Calculated properties

Q: What does transition-state theory on optB88-vdW//r²SCAN+rVV10 (no better than guessing on published processes) give for the initial uptake of MoOCl4 with no inhibitor on bare Ta(110) versus amorphous SiO2 with 4.1 OH per nm² (precursor at 10 Pa) (remark: r2SCAN+rVV10 missed its lab check on sticking probabilities; first steps on ideal surfaces, not a film's selectivity; one patch of a glass that a learned potential made; the slab has a lower form; this approach missed its lab check on selectivity; uptake on Ta(110) may be too high)?
A: The base-10 logarithm of the uptake rate on Ta(110) relative to SiO₂ at 250 °C is 1.1, the base-10 logarithm of the uptake rate on Ta(110) relative to SiO₂ at 400 °C is 1.9 and the base-10 logarithm of the uptake rate on Ta(110) relative to SiO₂ at 550 °C is 2.4.